{"compound": "AlN", "system": "germanium–titanium defect pair (GeAl–TiAl), charge -2, atom: N with 3 Al at 1.79 to 1.98 Å and 1 Ti at 1.89 Å, 1.9 Å from the defect", "method": "r²SCAN ΔSCF", "remark": "such values missed their lab check", "change in nitrogen 1s binding energy from its perfect-crystal value [eV]": -2.47, "initial-state contribution to the N 1s core-level shift relative to the perfect crystal [eV]": -2.13, "core-hole screening component of the nitrogen 1s XPS chemical shift vs. the defect-free crystal [eV]": -0.34}
{"compound": "bare (100)-oriented silicon surface with asymmetric dimers in a primitive (2×2) pattern", "system": "N atom (in C12H29N3Ta; bonded to 2 C and Ta; one of 2 alike) of reacted Ta(NtBu)(NEt2)3 (split into C12H29N3Ta (on Si) and C4H10N (on Si)), coverage 0.42 per nm²", "method": "HSE06 ΔSCF on r²SCAN+rVV10 geometries", "remark": "not checked against measurements; other products may be lower", "N 1s CLS vs. N bonded to 2 C and Ta in the free Ta(NtBu)(NEt2)3 molecule [eV]": 0.84}
{"compound": "hydroxylated α-Al2O3(0001), with 15.3 bridging OH per nm²", "system": "N atom (bonded to 2 C and Ta; accepting an H bond from O; one of 3 alike) of intact adsorbed Ta(NtBu)(NMe2)3, coverage 0.73 per nm²", "method": "HSE06 ΔSCF on r²SCAN+rVV10 geometries", "remark": "not checked against measurements", "core-level N 1s binding-energy shift (relative to N bonded to 2 C and Ta in gaseous Ta(NtBu)(NMe2)3) [eV]": -0.87}
{"compound": "hexagonal BN", "system": "nitrogen–nitrogen defect pair (NB–NB), at the measured lattice, charge 0, atom: N with 3 B at 1.44 Å, 3.1 Å from the defect", "method": "HSE06 ΔSCF on r²SCAN geometries", "remark": "such values missed their lab check", "change in nitrogen 1s binding energy from its perfect-crystal value [eV]": -0.22}
{"compound": "bare (001) surface of C54-TiSi₂", "system": "N atom (bonded to 2 H and C, and to Ti of the surface) of intact adsorbed MeNH2, coverage 0.64 per nm²", "method": "RPBE ΔSCF on r²SCAN+rVV10 geometries", "remark": "not checked against measurements; the thin slab distorts; the surface is metastable, as it has a lower form", "core-level N 1s binding-energy shift (relative to N bonded to 2 H and C in gaseous MeNH2, after adding the adsorbate-free surface's work function) [eV]": -0.85}
{"compound": "GaN", "system": "indium–gallium defect pair (In(Ga)–Gaᵢ), charge +1, atom: N with 3 Ga at 1.92 to 1.94 Å and 1 In at 2.11 Å, 2.1 Å from the defect", "method": "r²SCAN ΔSCF", "remark": "such values missed their lab check", "change in nitrogen 1s binding energy from its perfect-crystal value [eV]": 0.20, "initial-state contribution to the N 1s core-level shift relative to the perfect crystal [eV]": 0.29, "core-hole screening component of the nitrogen 1s XPS chemical shift vs. the defect-free crystal [eV]": -0.09}
{"compound": "SiO₂/Si₃N₄ interface", "system": "N atom (bonded to 3 Si at 1.71 to 1.78 Å; 3.2 Å from the defect's centre; 0.8 Å into the amorphous SiO2 from the interface) at an N vacancy with added Cl (charge 0; 1.9 Å into the amorphous SiO2 from the interface) in a stack", "method": "r²SCAN ΔSCF on HSE06 geometries", "remark": "atoms' shifts narrowly missed their lab check; one small model of the interface; atoms move off their sites", "ΔEB(N 1s) relative to the same atom in the defect-free system [eV]": 1.09}
{"compound": "Al₀.₂₅Ga₀.₇₅N capped with Si₃N₄ on its polar surfaces", "system": "N atom (bonded to 3 Si at 1.70 to 1.78 Å; 1.8 Å from the defect's centre; 3.7 Å into the amorphous Si3N4 from the interface at the N face (000-1) of Al0.25Ga0.75N) at a Si dangling bond (backed by three N) (charge 0; spin moment 1 μB; 5.1 Å into the amorphous Si3N4 from the interface at the N face (000-1) of Al0.25Ga0.75N) in a stack", "method": "r²SCAN ΔSCF on HSE06 geometries", "remark": "atoms' shifts narrowly missed their lab check; one small model of the interface; the mean of any spin-split line; includes this model's interface dipole", "shift in the nitrogen 1s core-electron binding energy from its mean inside the pristine Al₀.₂₅Ga₀.₇₅N [eV]": 0.02}
{"compound": "β-Si₃N₄(0001) slab terminated by 6.0 OH and 6.0 NH per square nanometer of surface", "system": "N atom (in C12H33HfN4; bonded to 2 C and Hf; one of 3 alike) of reacted Hf(NEtMe)4 (turned into C12H33HfN4 (with H from the slab, on O)), coverage 0.67 per nm²", "method": "HSE06 ΔSCF on r²SCAN+rVV10 geometries", "remark": "not checked against measurements; the surface is metastable, as it has a lower form; other products may be lower", "N 1s CLS (reference: N bound to 2 C and 1 Hf in gas-phase TEMAHf) [eV]": 0.36}
{"compound": "pristine (-111) facet of m-HfO₂", "system": "N atom (bonded to H, C and Si, and to Hf of the surface; donating an H bond to O; one of 2 alike) of intact adsorbed SiH2(NHtBu)2, coverage 0.76 per nm²", "method": "HSE06 ΔSCF on r²SCAN+rVV10 geometries", "remark": "not checked against measurements; at best metastable, as a reacted form is lower", "core-level N 1s binding-energy shift (relative to N bonded to H, C and Si in gaseous SiH2(NHtBu)2) [eV]": -0.09}
{"compound": "monoclinic ZrO₂", "space_group": "P2₁/c", "system": "nitrogen–titanium defect pair (NO–TiZr), charge +3, on the O site with 3 Zr at 2.05 to 2.16 Å, atom: N with 2 O at 1.44 to 1.46 Å, 1 Ti at 1.99 Å and 2 Zr at 2.49 to 2.84 Å, part of the defect", "method": "r²SCAN ΔSCF", "remark": "such values missed their lab check", "ΔEB(N 1s) relative to N_O (q = -1) [eV]": 6.40, "initial-state component of the N 1s XPS chemical shift, referenced to nitrogen substituting for oxygen in the -1 charge state [eV]": 5.82, "N 1s XPS shift due to final-state effects (referenced to nitrogen substituting for oxygen in the -1 charge state) [eV]": 0.58}
{"compound": "fully strained Al₀.₂₅Ga₀.₇₅N epilayer on GaN(0001)", "system": "N atom (bonded to 3 Ga at 1.86 to 2.02 Å and 1 Al at 1.91 Å; 3.2 Å from the defect's centre; 6.0 Å into the Al0.25Ga0.75N from the interface at the Ga face (0001) of GaN) at an N vacancy (charge +3; 6.1 Å into the Al0.25Ga0.75N from the interface at the Ga face (0001) of GaN) in a stack", "method": "PBEsol ΔSCF on HSE06 geometries", "remark": "atoms' shifts narrowly missed their lab check; one small model of the interface; the alloy is an ordered stand-in; includes this model's interface dipole", "shift in the nitrogen 1s core-electron binding energy from its mean inside the pristine GaN [eV]": 1.06, "initial-state contribution to the N 1s core-level shift relative to the mean line position inside defect-free GaN [eV]": 1.07, "N 1s final-state shift vs. the average peak position in the interior of the pristine GaN [eV]": -0.01}
{"compound": "hydroxylated α-cristobalite SiO₂(101) (single silanols, 4.9 OH/nm²)", "system": "N atom (in C6H17HfN2Se; bonded to 2 C and Hf; one of 2 alike) of the adsorbed product of the step O-Hf(NEtMe)3* + H2Se → O-Hf(NEtMe)2(SeH)* + HNEtMe (earlier: Hf(NEtMe)4 binds at O-H and loses NEtMe as HNEtMe), coverage 0.61 per nm²", "method": "HSE06 ΔSCF on r²SCAN+rVV10 geometries", "remark": "not checked against measurements; the product may have lower forms", "N 1s CLS (reference: N bound to 2 C and 1 Hf in gas-phase TEMAHf) [eV]": -0.01}
{"compound": "Ir(111) (clean surface)", "system": "N atom (in NH; bonded to H, and to 3 Ir of the surface) of the adsorbed product of the step NH2* → NH* + H* (earlier: NH2 is adsorbed alone), coverage 0.98 per nm²", "method": "RPBE ΔSCF on r²SCAN+rVV10 geometries", "remark": "not checked against measurements; the product may have lower forms", "XPS chemical shift of N 1s vs. N bonded to 3 H in NH₃(g) (adsorbate-free surface work function added) [eV]": -1.92}
{"compound": "bare non-crystalline InGaZnO₄", "system": "N atom (in C10H30N5Ta; bonded to 2 C and Ta, and to Ga of the surface; one of 2 alike) of reacted Ta(NMe2)5 (split into C8H24N4Ta (on Ga and O) and C2H6N (on Ga)), coverage 0.86 per nm²", "method": "PBEsol ΔSCF on r²SCAN+rVV10 geometries", "remark": "not checked against measurements; one small patch, and a learned potential made the glass; other products may be lower", "N 1s core-level shift referenced to N with 2 C neighbours and one Ta neighbour in Ta(NMe2)5 vapour, averaged over 5 such atoms [eV]": 1.25}
{"compound": "Si₃N₄ film on the Si(001) substrate", "system": "N atom (bonded to 1 H at 1.02 Å and 2 Si at 1.71 to 1.76 Å; 3.2 Å from the defect's centre; 0.2 Å into the amorphous Si3N4 from the interface) at interstitial H (charge +1; 0.9 Å into the amorphous Si3N4 from the interface) in a stack", "method": "r²SCAN ΔSCF on HSE06 geometries", "remark": "atoms' shifts narrowly missed their lab check; one small model of the interface; a bond of the stack has broken", "N 1s binding energy shift relative to the average inside the defect-free amorphous Si₃N₄ [eV]": 0.23}